First-principles data

amorphous In-Ga oxide (In:Ga = 3:1), O atom (bonded to 3 In and 1 Ga at 1.97 to 2.20 Å), defect-free, quenched sample 5 / r²SCAN with semicore states (remark: such values missed their lab check; a learned potential made the glass) / quadrupole coupling C_Q of ¹⁷O 1.54 MHz
gas-phase oxidative addition Rh(MeCp) + SiH4 → RhH(MeCp)(SiH3) / ωB97X-D3(BJ) (remark: a species has a lower isomer) / reaction entropy at 298 K and 1 bar -153.5 J/(mol K) / zero-point contribution to the reaction enthalpy 8.0 kJ/mol
amorphous In-Ga-Zn oxide (In:Ga:Zn = 3:2:1), O atom (bonded to 2 In and 1 Ga at 1.81 to 2.14 Å), defect-free, quenched sample 7 / LAK on r²SCAN geometries (remark: such values missed their lab check; a learned potential made the glass) / quadrupole coupling C_Q of ¹⁷O 4.83 MHz
N3Nb4 [I4/mmm], Cd solute, rich limits from the elemental reference phases or the onset of spontaneous vacancy formation, neglecting secondary compound phases / PBEsol on r²SCAN geometries (remark: the same calculation in r2SCAN missed its lab check) / equilibrium activation energy of diffusion by Nb vacancies, from its most stable site (Nb-rich) 5.46 eV / equilibrium activation energy of diffusion by Nb vacancies, from its most stable site (N-rich) 3.42 eV
amorphous InZnO_x (In/Zn = 1/2), O atom (bonded to 1 In and 3 Zn; 3.71 Å from the defect) at interstitial H (charge -1; as H on metal; nearest metals Zn at 1.7 Å, In at 2.0 Å, Zn at 2.7 Å, In at 2.8 Å and Zn at 2.9 Å) / DFT-r2SCAN (remark: not checked against measurements; a learned potential made the glass; usually not the lowest form at this charge; includes a lasting rearrangement of the glass; without the cell's charged background, about 0.2 eV higher per unit of positive charge; with the core hole its sign may differ) / initial-state O 1s binding-energy shift (relative to its element's mean in the defect-free film) 0.02 eV / initial-state O 1s binding-energy shift (relative to the same atom without the defect) 0.25 eV
monoclinic O2Zr, carbon-germanium pair (C_O–Ge_Zr), charge +1, spin 1/2, on the O site with 4 Zr at a mean 2.21 Å, about C1 symmetry, nucleus: Zr with 7 O at 2.02 to 2.33 Å, 3.24 Å from the atom with the most spin / r²SCAN on HSE06 geometries (remark: this charge is never the stable one; the isotropic part lacks core polarization; in a test radical the isotropic part was over 25% off the all-electron value) / axial ⁹¹Zr hyperfine coupling b (A∥ = a + 2b) -1.40 MHz
H2* dissociation to 2 H* on TaSi2(10-12) (Si-terminated, 11.8 Si/nm² precoverage), 1.53 nm² surface supercell / harmonic transition-state theory on r²SCAN+rVV10//rev-vdW-DF2 (remark: the same calculation in rev-vdW-DF2 missed its lab check on clean surfaces' barriers) / log10 of the forward rate constant in s⁻¹ (200 °C) 5.6 / log10 of the forward rate constant in s⁻¹ (300 °C) 6.4 / log10 of the forward rate constant in s⁻¹ (400 °C) 6.9 / log10 of the backward rate constant in s⁻¹ (300 °C, per site at unit coverages) -2.2 / log10 of the reaction probability per collision from the gas (300 °C) -5.6
Ru(0001) with a (2×2) O adlayer at quarter-monolayer coverage in hcp hollows, band of the bend of CH bonded to two C and Ru (mixed with the skeletal bend at CH bonded to two C and Ru; the 4th highest in wavenumber of 5 such; 11 modes per cell) at the reacting site after the step RuCp2 → C10H9Ru* + H* (RuCp2 dissociates at a C-H bond of a ring), 1.0 nm² supercell / DFT-PBEsol (remark: such values missed their lab check in r2SCAN+rVV10; the product may have lower forms) / harmonic wavenumber (intensity-weighted mean) 804 cm-1
wurtzite AlN, titanium-hydrogen pair (Ti_Al–H_i), charge -1, spin 1/2, about Cs symmetry, nucleus: Al with 4 N at 1.85 to 1.91 Å, 3.25 Å from the atom with the most spin, mean of 2 alike / DFT-HSE06 (remark: the isotropic part lacks core polarization) / isotropic ²⁷Al hyperfine coupling a 2.98 MHz / axial ²⁷Al hyperfine coupling b (A∥ = a + 2b) 0.56 MHz
Al3Pt2 [P-3m1], freestanding 0.63-nm-thick (01-12)-oriented thin film, 9-atomic-layer-thick film / DFT-r2SCAN (remark: not checked against measurements) / excess energy over the bulk crystal (0 K) 0.506 eV/atom / excess energy per nominal surface area (0 K) 1.61 J/m²
fluorinated monoclinic HfO2(001), with 7.6 bridging F per nm², surface Hf atom (bonded to 4 O and 2 F, and to O of the adsorbate; 1.1 Å below the adsorbate-free surface's top heavy atom) beside adsorbed atomic O, coverage 0.95 per nm² / PBEsol ΔSCF on r²SCAN+rVV10 geometries (remark: its lab check passed, but had no case like this; one of several forms of this termination; the surface is metastable, as it has a lower form; less sure for a transition metal in a compound) / core-level Hf 4f7/2 binding-energy shift (relative to the substrate's own line) 0.47 eV
gas-phase dissociation ScPhCl2 → ScCl2 + Ph / CCSD(T)//ωB97X-D3(BJ) (remark: not checked against measurements) / bond dissociation energy at 0 K 3.89 eV
MgSe8Zn7 [F-43m], rhenium-on-magnesium substitution, ordered phase of the alloy / DD-RSH-CAM / lowest stable charge 0.00 e
the reaction Si3H8* → SiH3SiH2* + SiH3* on Si-terminated Mo3Si(110) precovered with 5.9 I per nm², 1.35 nm² cell / RPBE//rev-vdW-DF2 (remark: it may split as it lands; the layer rearranges into a higher form than its reference, and a lower one may exist; no saddle, and the path may rise further; the reactant is unbound in this method, so this means little) / energy of the proposed path's top above the adsorbed reactant 2.79 eV
Hf0.5Zr0.5O2 (polar orthorhombic, No. 29) doped with Y on 12.5% of cation sites and F on 6.25% of anion sites, stress-free, single Hf14Zr14Y4O60F4 special quasirandom structure, collective polarization reversal through the Pbcm intermediate with oxygen crossing the cation planes / DFT-PBEsol (remark: the same calculation in r2SCAN+rVV10 missed its lab check; real films switch at far lower fields) / intrinsic coercive field from the path's steepest slope (forward) 16.3 MV/cm / intrinsic coercive field from the path's steepest slope (backward) 15.9 MV/cm
H-passivated Si(110) (one H per top Si atom) in which 4.8 H/nm² have been swapped for I, reaction H(surface) + HI(g) → I(surface) + H2(g), surface unit cell of 1.25 nm² / RPBE//r²SCAN+rVV10 (remark: r2SCAN+rVV10 missed its lab check on metals) / mean reaction energy (from zero up to this coverage) -0.32 eV / mean reaction energy (from 2.4 per nm² up to this coverage) -0.14 eV